Simulation summary

Y6Te3Se2S in C2/m by r2SCAN+rVV10 -> shortest Y–S bond length 2.68 Å, shortest Y–Se bond length 2.87 Å, shortest Y–Te bond length 3.07 Å
Ba2UVO6 in R-3m by r2SCAN+U -> shortest V–O bond length 2.04 Å, shortest U–O bond length 2.15 Å, shortest Ba–O bond length 2.95 Å
La3YCo in C2/m by r2SCAN -> shortest La–Co bond length 2.48 Å, shortest Y–Co bond length 2.90 Å
NbVSi2As2 in P4mm by r2SCAN -> distance between nearest silicon atoms 2.44 Å, shortest V–Si bond length 2.55 Å, shortest V–As bond length 2.62 Å, shortest Nb–Si bond length 2.66 Å, shortest Nb–As bond length 2.67 Å
Cs2TlTiOF5 in I4mm by r2SCAN -> shortest Ti–O bond length 1.71 Å, shortest Ti–F bond length 1.94 Å, shortest Tl–F bond length 2.68 Å, shortest Cs–F bond length 3.22 Å
Cs2MnGaH6 in P-3m1 by r2SCAN -> shortest Mn–H bond length 1.67 Å, shortest Ga–H bond length 1.95 Å, shortest Cs–H bond length 3.11 Å
LaIr2Sn2 in P4/nmm by r2SCAN -> shortest Ir–Sn bond length 2.59 Å, shortest La–Ir bond length 3.42 Å
K2Hg3F8 in C2/m by r2SCAN -> shortest Hg–F bond length 2.27 Å, shortest K–F bond length 2.61 Å
Er(NO3)3 in P2_1/c by r2SCAN+rVV10 -> shortest N–O bond length 1.22 Å, shortest Er–O bond length 2.29 Å
SrLaCu2Sb2 in P-3m1 by r2SCAN+rVV10 -> shortest Cu–Sb bond length 2.57 Å, shortest La–Cu bond length 3.23 Å, shortest Sr–Sb bond length 3.40 Å
YZr2Zn in Immm by r2SCAN -> shortest Zr–Zn bond length 2.87 Å, shortest Y–Zn bond length 3.03 Å
KMgCoH6 in P312 by r2SCAN -> shortest Co–H bond length 1.53 Å, shortest Mg–H bond length 1.97 Å, shortest K–H bond length 2.55 Å
GdInCl6 in C2 by r2SCAN+rVV10 -> shortest In–Cl bond length 2.52 Å, shortest Gd–Cl bond length 2.68 Å
Na3PaPu2Se6 in C2/m by r2SCAN+rVV10 -> shortest Pa–Se bond length 2.88 Å, shortest Pu–Se bond length 2.95 Å, shortest Na–Se bond length 3.00 Å
Fe2RuSi in Pmmm by r2SCAN -> distance between nearest iron atoms 2.46 Å, shortest Ru–Si bond length 2.46 Å
Cs2YCuI6 in C2/m by r2SCAN+rVV10 -> shortest Cu–I bond length 2.57 Å, shortest Y–I bond length 3.00 Å, shortest Cs–I bond length 3.88 Å
IrPtGe2 in Pmc2_1 by r2SCAN -> shortest Ir–Ge bond length 2.47 Å, shortest Pt–Ge bond length 2.47 Å
CsBr2F11 in I4/mcm by r2SCAN -> shortest Br–F bond length 1.75 Å, shortest Cs–F bond length 3.07 Å
Ba3Au2In4 in C2/m by r2SCAN -> shortest Au–In bond length 2.91 Å, shortest Ba–In bond length 3.40 Å, shortest Ba–Au bond length 3.41 Å
Zr3Ga2 in P4/mbm by r2SCAN -> distance between nearest gallium atoms 2.53 Å, shortest Zr–Ga bond length 2.79 Å
CaPd9Sb2 in P4/mmm by r2SCAN -> shortest Pd–Sb bond length 2.75 Å, distance between nearest palladium atoms 2.80 Å, shortest Ca–Pd bond length 2.86 Å
LaMg2InSn in I4mm by r2SCAN -> shortest In–Sn bond length 2.79 Å, shortest Mg–In bond length 2.86 Å, shortest La–Sn bond length 3.51 Å
GdBiOSe2 in P4/nmm by r2SCAN+rVV10 -> shortest Gd–O bond length 2.30 Å, shortest Bi–Se bond length 2.64 Å
BaZnCr2O8 in R-3 by r2SCAN -> shortest Cr–O bond length 1.64 Å, shortest Zn–O bond length 2.08 Å, shortest Ba–O bond length 2.92 Å
Pa2NiSi3 in Pmm2 by r2SCAN -> shortest Ni–Si bond length 2.23 Å, distance between nearest silicon atoms 2.33 Å, shortest Pa–Si bond length 2.99 Å, shortest Pa–Ni bond length 3.00 Å
Rb6Cu2O5 in Cm by r2SCAN -> shortest Cu–O bond length 1.84 Å, shortest Rb–O bond length 2.70 Å
RbTlWCl6 in P-31c by r2SCAN+U+rVV10 -> shortest W–Cl bond length 2.40 Å, shortest Tl–Cl bond length 3.19 Å, shortest Rb–Cl bond length 3.26 Å
HfFeAs in Pnma by r2SCAN -> shortest Fe–As bond length 2.47 Å, shortest Hf–As bond length 2.70 Å
Ti2Ta3W in P-1 by r2SCAN -> shortest Ti–W bond length 2.69 Å, shortest Ta–W bond length 2.70 Å
Y3NiB7 in Cmcm by r2SCAN -> distance between nearest boron atoms 1.72 Å, shortest Ni–B bond length 2.25 Å, shortest Y–B bond length 2.61 Å
CrTiAsO6 in P-31c by r2SCAN+U -> shortest As–O bond length 1.83 Å, shortest Ti–O bond length 1.95 Å, shortest Cr–O bond length 2.03 Å
K6CuF12 in R-3 by r2SCAN -> shortest Cu–F bond length 1.91 Å, distance between nearest fluorine atoms 1.97 Å, shortest K–F bond length 2.60 Å